Calculated properties

rSCAN predicts that MgScIrPb in F$\bar{4}$3m, no. 216 (at the lattice parameters of MgScIrSn) has a theoretical band-gap energy of 0.5 eV.

WC+SOC gives TaNbPt$_4$Al$_6$ in I4/mmm, no. 139 a theoretical band-gap energy of 0.0 eV.

TASK gives In2GaSb3 in Cmc21 a theoretical band-gap energy of 0.3 eV.

HISS+SOC gives Co$_2$NiAl$_3$ in C2/m, no. 12 a theoretical band-gap energy of 0.0 eV.

WC gives zircon-type HfSiO$_4$ (+2% (100) biaxial strain) a theoretical band-gap energy of 5.2 eV. In the lab, unstrained HfSiO4 (amorphous) shows a band gap of 6.0 eV.

r2SCAN0+SOC gives Ca2AgCuS4 in C2/m a theoretical band-gap energy of 1.4 eV.

r2SCAN gives Pd2AuZn3 in P4/mmm (at 2.5 GPa) a theoretical band-gap energy of 0.0 eV.

LDA predicts that Sn$_2$GeS$_5$Se in P3m1, no. 156 has a theoretical band-gap energy of 0.2 eV.

HSEsol gives Sr2SeTe in R-3m a theoretical band-gap energy of 2.4 eV.

HSE06 predicts that WMoSi$_2$ in P$\bar{6}$m2, no. 187 has a theoretical band-gap energy of 0.0 eV.

OFR2 gives PdIn2 in R-3m a theoretical band-gap energy of 0.0 eV.

HSE06 predicts that Ti3Fe2Zn in P4/mmm (at 7.5 GPa) has a theoretical band-gap energy of 0.0 eV.